Compound & Symmetry & Theory & Room-temperature resistivity [micro-ohm cm] \\
\hline
As1 Cu1 Hf1 Si1 & P4/nmm, No. 129 & DFT (r2SCAN) & 16.0 \\
Sc5As4S & Immm & DFT (r2SCAN) & 18.0 \\